compound & symmetry & system & theory & remark & result \\
\hline
the gas-phase protolysis RuOF4 + HCOOH → RuO(HCOO)F3 + HF & - & - & CCSD(T)//ωB97X-D3(BJ) (ωB97X-V for some structures) & the same calculation in ωB97M-V missed its lab check on activation energies; its basis overbinds saddles with such heavy atoms, so the barrier is probably too low & enthalpic barrier at 298 K from infinitely separated reactants along the singlet reaction path -30.3 kJ/mol \\
otherwise hydrogen-covered germanium (110) surface & - & reaction SiF4(g) → SiF3* + F* (dissociative adsorption) at two bonded surface atoms (bare Ge and bare Ge), 1.36 nm² slab cell & rev-vdW-DF2//r2SCAN+rVV10 & not checked against measurements & adsorption energy before reaction (negative if bound) -0.18 eV; reaction energy relative to the separated reactants -0.27 eV \\
OH-terminated α-cristobalite SiO2(101) with 4.9 single Si-OH groups per nm² & - & band of the bend of OH bonded to Si (mixed with the Si-O stretch of OH bonded to Si; motion of the slab's own bonds; one mode per cell) at the reacting site before the step O-SiMe3* + SiH2Cl2 → O-SiH2Cl* + SiMe3Cl (earlier: SiMe3(NMe2) binds at O-H and loses NMe2 as HNMe2), lateral cell size 1.6 nm² & r2SCAN+rVV10 & not checked against measurements & IR band intensity per simulation cell (electric field along the surface normal) 1.2 km/mol \\
alpha-aluminum oxide & R-3c & La-Zn pair (La_Al–Zn_Al), charge -1, atom: Al with 6 O at 1.84 to 1.98 Å, 2.8 Å from the defect & HSE06 ΔSCF on r2SCAN geometries & such values missed their lab check, which had only other elements & ΔEB(Al 2p) relative to the perfect crystal -0.66 eV \\
gas-phase reaction of PtF6 with (CH3)2NNH2 to form Pt(CH3N(CH3)NH)F5 by proton transfer and HF elimination & - & - & ωB97M-V//ωB97X-D3(BJ) & - & singlet-path transmission coefficient κ (Eckart tunneling, highest TS, 100 °C) 1; singlet-path transmission coefficient κ (Eckart tunneling, highest TS, 200 °C) 1; singlet-path transmission coefficient κ (Eckart tunneling, highest TS, 300 °C) 1; singlet-path transmission coefficient κ (Eckart tunneling, highest TS, 400 °C) 1 \\
bare WC(0001), ending in W & - & ordered monolayer of the thiol C6H6S (R-SH → RS* + ½ H2, R = phenyl), 3.42 molecules per nm², 1 per cell & optB88-vdW on rev-vdW-DF2 geometries & this kind of calculation missed its lab check; such changes were mostly too negative; noisy by about 0.05 eV; a ring has leant over, and binds through its carbons & work function difference (coated minus uncoated) -1.88 eV \\
wurtzite AlN & P63mc & Ge on Al's site next to Li on Al's site, charge 0, spin 1/2, about Cs symmetry, nucleus: N with 4 Al at 1.89 to 1.90 Å, 2.88 Å from the atom with the most spin & r2SCAN on HSE06 geometries & in a test radical the isotropic part was over 25% off the all-electron value & ¹⁴N Fermi contact hyperfine constant 4.30 MHz; dipolar hyperfine coupling T of ¹⁴N (A∥ = A_iso + 2T) 2.70 MHz \\
hydroxylated monoclinic HfO2(-111), with 2.3 terminal OH and 2.3 bridging OH per nm² & - & Cl atom (in Cl3HMoO; bonded to Mo) of the adsorbed product of the step O-MoCl4* + H2O → O-MoCl3(OH)* + HCl (earlier: MoCl5 binds at O-H and loses Cl as HCl), coverage 0.76 per nm² & PBEsol ΔSCF on r2SCAN+rVV10 geometries & not checked against measurements; the product may have lower forms & ΔBE(Cl 2p3/2) vs. Cl bonded to H in HCl(g) -3.70 eV \\
tantalum mononitride (TaN) & Fm-3m & free-standing 1.14 nm thick (111) film, 9 atomic planes, top and bottom surfaces terminated by tantalum & RPBE on rescaled r2SCAN geometries & not checked against measurements & energy per atom relative to the bulk crystal at 0 K (excess atoms referenced to Ta metal) 0.260 eV/atom; 0 K surface excess energy per nominal area with a metallic Ta reservoir for off-stoichiometric atoms 2.20 J/m² \\
P_Si point defect near the HfO2/Si(001) interface & - & top interface HfO2/Si(001), no. 1, 0.4 Å on the Si side & r²SCAN & one site in one model; one charge is only metastable; includes a wider rearrangement of the stack; the same calculation in HSE06 missed its lab check & +1/0 CTL with respect to the VBM of Si 1.29 eV \\
HCHO adsorbed on Ru(0001) precovered with 2.9 PF3 per nm² & - & 1.02 nm² cell & rev-vdW-DF2 & - & net atoms-in-molecules (AIM) charge of the adsorbate -0.54 e; adsorption-induced work function change -0.13 eV; largest harmonic frequency of the adsorbed species 2977 1/cm \\
4H-SiC & P63mc & Hg on Si's site, 4H polytype, charge -1, spin 1/2, on the hexagonal site of Si, about C1 symmetry, nucleus: Hg with 4 C at 2.15 to 2.22 Å, part of the defect, 2.22 Å from the atom with the most spin & HSE06 & the isotropic part lacks core polarization & ¹⁹⁹Hg hyperfine tensor eigenvalue of smallest absolute value -525 MHz; middle principal ¹⁹⁹Hg hyperfine interaction constant by absolute value -1041 MHz; largest principal ¹⁹⁹Hg hyperfine interaction constant by absolute value -1088 MHz \\
tantalum segregated at the Mo(110)∥Ti(0001) coincidence interface & - & substituted for Mo at a distance of 3.3 Å from the interface, solute areal density 1/(1.05 nm²), lattice-matched with 15:14 surface cells at a relative rotation of 0.4°, Ti lattice strained 1.4% and -0.6% & r²SCAN & not checked against measurements; an idealized interface, with no sites tried inside the Ti; the partner has distorted & ΔE_seg (bulk Mo substitutional reference, negative = exothermic segregation) 0.12 eV \\
MoN & Pnma & C trapped at a vacancy of N, C next to 6 Mo & r²SCAN & not checked against measurements & binding energy of interstitial carbon to the vacancy excluding ZPE (positive for attraction) 4.45 eV; interstitial C–vacancy binding energy including zero-point energy (positive = attractive) 4.45 eV \\
amorphous InGaO_x (In/Ga = 2/1) & - & In atom (bonded to 5 O and 1 H; to 6 O without the defect; 2.03 Å from the defect) at an O vacancy holding one H (charge +1; as H on metal; the missing O was bonded to 2 In and 1 Ga; nearest metals Ga at 1.9 Å, In at 2.1 Å, In at 2.4 Å, Ga at 3.0 Å and In at 3.1 Å) & LAK on r2SCAN geometries & such values missed their lab check, which had only other elements; a learned potential made the glass & ¹¹⁵In quadrupole coupling C_Q (eQV_zz/h) 180 MHz \\
A-type lanthana & - & Si substitutional on La, charge +1, nearly C3v symmetry, local vibrational mode: the 3rd highest of 3, mainly a stretch of O-Si & HSE06 at r2SCAN's lattice & its lab check passed, but had no case like this & wave number within the harmonic approximation 787 1/cm \\
pre-reaction complex for the gas-phase abstraction reaction CoH(PF3)4 + Cl → Co(PF3)4 + HCl & - & multiplicity = 2 & PW6B95-D3(BJ)//ωB97X-D3(BJ) & not checked against measurements & relative enthalpy ΔH at 298 K (isolated reactants taken as zero) -171.4 kJ/mol \\
reaction in which the OH⁻ anion, accompanied by the N(CH3)4⁺ cation, splits the Si–C bond of Si(OH)2F–CH3 (a cluster model of a low-permittivity organosilicate) in water & - & associative route in 1 M pre-associated etchant with 3 extra explicit solvent waters & r2SCAN-D4/SMD//B3LYP-D4 & this method missed its lab check; the change with temperature is unreliable; B3LYP-D4 and ωB97M-V disagree, so the saddle may be misplaced & log10 of the per-bond transition state theory rate in s⁻¹ at 80 °C with 1 M preformed etchant complex -6.1 \\
bromellite (beryllia) & - & vacancy-H pair (V_O–H_i), charge +1, C3v symmetry, atom: the defect's H, with 4 Be as neighbours & r²SCAN & the H fills the vacancy & largest eigenvalue of the on-site force-constant matrix (all other atoms held fixed) 4.38 eV/Å²; middle eigenvalue of the on-site force-constant matrix with all other atoms held fixed 4.37 eV/Å²; self-force constant along the softest principal axis with the rest of the lattice frozen 4.03 eV/Å²; harmonic zero-point energy difference (H minus D) 57 meV \\
gas-phase abstraction TiCpCl3 + GeH3 → TiCpCl2 + GeH3Cl & - & - & ωB97X-D3(BJ) & - & ΔrS(298 K, 1 bar) 4.7 J/(mol K); zero-point energy correction to the reaction enthalpy 5.5 kJ/mol \\
[Sc(C3H2O4)(OH)(H2O)4] (solvent: water) & - & pentagonal bipyramidal, singlet, ligand bound by 2 carboxyl O; ligand, in any protonation state: malonate & ωB97M-V/SMD//B3LYP-D4 with no outer waters & - & lowest Wiberg bond index (WBI) among the Sc–carboxyl O bonds 0.42; max WBI(Sc–O_carboxyl) 0.43; WBO(Sc–OH) 0.81; Sc–Ow Wiberg bond index (min) 0.25; largest Sc–O(water) Wiberg bond index 0.28 \\
amorphous InGaO_x (In/Ga = 1/5) & - & Ga atom (bonded to 5 O; 3.89 Å from the defect) at interstitial H (charge +1; as a hydroxyl; nearest metals Ga at 2.3 Å, In at 2.4 Å, Ga at 2.5 Å, In at 2.7 Å and Ga at 2.8 Å) & HSE06 on r2SCAN geometries & such values missed their lab check; a learned potential made the glass; the sign means little, as η is near 1 & ⁷¹Ga NMR quadrupolar coupling parameter C_Q 9.8 MHz \\
a parallel bilayer of GaS sliding from AbbA BccB to AbbA CaaC stacking & - & under a vertical pressure of 1 GPa, sites lettered from the bottom, anions in capitals & rev-vdW-DF2 & not checked against measurements & lattice const. (fixed to the 1L value) 3.600 Å; change in the electrostatic potential step (top vacuum minus bottom vacuum) 46.3 mV; switchable 2D sheet polarization (half the size of the change in dipole per area normal to the plane) 0.205 pC/m; peak interlayer shear stress τ_max 456 MPa; monolayer 2D elastic constant C11 85.2 N/m; monolayer 2D elastic constant C12 19.5 N/m \\
reaction Si2H6* → SiH3SiH2* + H* on Si-terminated PtSi(011) (axes b < a < c) precovered with 3.8 CH2CHCH2 per nm² & - & simulation cell of 1.58 nm² in the surface plane & harmonic transition-state theory on RPBE//rev-vdW-DF2 & the saddle has no imaginary mode on a rigid slab; the barrier may be too low, as DFT didn't follow the whole path & log10 of the reverse rate coefficient in s⁻¹ per surface site at 300 °C, for unit coverages of the reacting species -3.8; log10 of the unblocked reaction probability per gas-surface encounter at 300 °C (no blocking by the layer) -17.0 \\
the reaction CCHCH2CHC* + O* → CCHCHCHC* + OH* on Pt(111) & - & - & rev-vdW-DF2 & - & stretched C-H bond length in the TS geometry (bond breaking) 1.21 Å; length of the forming H-O bond in the transition state 1.50 Å; ν_imag of the transition state (magnitude, slab frozen) 528 1/cm; transition-state net Bader charge of the adsorbate -0.76 e; ZPE correction to Ea,fwd -0.12 eV \\
amorphous InGaO_x (In/Ga = 1/2) & - & O atom (bonded to 2 In and 1 Ga; 3.94 Å from the defect) at interstitial H (charge -1; as H on metal; nearest metals In at 1.9 Å, In at 2.0 Å, Ga at 3.2 Å, Ga at 3.2 Å and In at 3.5 Å) & r²SCAN & such values missed their lab check; a learned potential made the glass; usually not the lowest form at this charge; includes a lasting rearrangement of the glass & ¹⁷O NMR quadrupolar coupling parameter C_Q 5.64 MHz; asymmetry parameter η of the electric field gradient tensor 0.25 \\
gas-phase proton-transfer reaction RhCl3 + HBr → RhBrCl2 + HCl & - & - & PBE0-D3(BJ)//ωB97X-D3(BJ) & the same calculation in ωB97M-V missed its lab check on transition metals' reaction enthalpies; a ground state's spin is unsure & ΔH of reaction at 298 K -25.9 kJ/mol \\
bare W(110) & - & band of the C-H stretch of CH bonded to two C and W (mixed with the C-H stretch of CH bonded to two C and two W; the 3rd highest in wavenumber of 3 such; one mode per cell) at the reacting site after the step aniline → NHPh* + H* (aniline dissociates at a bond to H), 1.1 nm² cell & PBEsol & the product may have lower forms & average length of the bonds undergoing the stretching vibration 1.108 Å \\
added B atom in a-W64B20N16 & - & initially placed in the largest voids and relaxed, averaged over sites & RPBE on r2SCAN geometries & the same calculation in r2SCAN missed its lab check; a learned potential made the glass; the glass settled further at some sites; single hops understate the barrier to diffusion & minimum migration energy for one hop 1.27 eV; E_sol(TS) of the lowest-barrier hop, ref. bulk B 1.03 eV \\
Si–H bond scission by OH⁻(aq) in the SiGe model cluster SiH(GeH3)(OH)–H & - & plus 3 explicit H2O, etchant conc. 1 M, proceeding associatively & r2SCAN-D4/SMD//B3LYP-D4 & this method missed its lab check & relative Gibbs energy of the post-reaction complex (25 °C, separated reactants as zero) -93.0 kJ/mol \\
ferroelectric orthorhombic (Pca2_1) Hf0.5Zr0.5O2(111) sandwiched between short-circuited Rh(111) electrodes & - & 6 cation planes thick, ordered alloy, fcc Rh strained to fit the film, abrupt single-domain model, polarization counted from cubic fluorite, with 1/2 N added for each outermost cation at its top interface, polarized toward the top interface & RPBE on r2SCAN+rVV10 geometries & not checked against measurements & through-thickness electric field in the film (positive along P, negative against it) 1.4 MV/cm \\
β-gallium(III) oxide & - & N-vacancy pair (N_O–V_O), 4-fold Ga-coordinated O site (mean distance 2.01 Å) and 3-fold Ga-coordinated O site (mean distance 1.87 Å), total magnetic moment 1 μB for q = +2 and 0 μB for q = +1, metastable configuration for q = +1 & HSE06 & the host also self-traps holes; such energies were too low in their lab check & vertical optical emission energy, defect to valence band, charge +1 before capture 1.18 eV; vertical photoionization energy for hole emission from charge state +2 3.40 eV \\